When Ga4B3As7 (space group R3m) is calculated with r²SCAN, the E_form is -0.09 eV atom⁻¹.